Calculated properties

transition-state theory on r²SCAN+rVV10 gives one Cl2 molecule in porous organosilicate glass (SiCOH) with a CH3:Si ratio of 2:3 (Si27C18O45H54 model) (remark: not checked against measurements; the glass is a bond-switching model; for the intact gas, which may also react with the glass; uncertain by an order of magnitude or more; a real film may be far more permeable; in some cells what the saddle joins is unconfirmed, or one of the path's saddles is unconfirmed, so the barrier may be too low, or the top is approximate, as no saddle converged, or a lower path may be missing, or the barrier is only a lower bound for its path) a log10 of the permeability coefficient in mol/(m·s·Pa) at infinite dilution and 200 °C, median over 5 simulation cells of -12.1 and a log10 of the permeability coefficient in mol/(m·s·Pa) at infinite dilution and 400 °C, median over 5 simulation cells of -12.8.
transition-state theory on r²SCAN+rVV10 predicts that one Xe atom in amorphous SiO2 (at one cell's bottleneck, in a ring of 8 Si and 8 O atoms, centred 2.06 Å from the nearest atom of the undisturbed glass, closest contact Xe to O 2.79 Å) (remark: not checked against measurements; a learned potential made the glass; uncertain by an order of magnitude or more; a real film may be far more permeable) has a log10 of that cell's dilute-gas permeability in mol/(m s Pa) at 25 °C of -56.1, a log10 of that cell's dilute-gas permeability in mol/(m s Pa) at 200 °C of -40.8, a log10 of that cell's dilute-gas permeability in mol/(m s Pa) at 400 °C of -33.0 and a log10 of that cell's dilute-gas permeability in mol/(m s Pa) at 900 °C of -25.1.
transition-state theory on r²SCAN+rVV10 gives one Xe atom in silicon oxycarbide (amorphous, 9 at% C, 0 at% H, model formula Si42C10O64) (bottleneck of one cell, ring = 6 Si + 1 C + 5 O, d(bottleneck center–nearest atom) = 1.78 Å in the unperturbed host, guest–host d_min = 2.57 Å for Xe···O) (remark: not checked against measurements; the glass is a bond-switching model; uncertain by an order of magnitude or more; a real film may be far more permeable) a log10 of that cell's dilute-gas permeability in mol/(m s Pa) at 200 °C of -76.8, a log10 of that cell's dilute-gas permeability in mol/(m s Pa) at 400 °C of -58.4 and a log10 of that cell's dilute-gas permeability in mol/(m s Pa) at 900 °C of -39.8.
transition-state theory on r²SCAN on r²SCAN+rVV10 geometries gives one HCl molecule in non-crystalline SiOCN with 11 atom % H (represented by Si40O40N18C10H14) (remark: not checked against measurements; the glass is a bond-switching model; for the intact gas, which may also react with the glass; uncertain by an order of magnitude or more; a real film may be far more permeable) a log10 of the permeability coefficient in mol/(m·s·Pa) at infinite dilution and 200 °C, median over 5 simulation cells of -30.6 and a log10 of the permeability coefficient in mol/(m·s·Pa) at infinite dilution and 400 °C, median over 5 simulation cells of -26.0.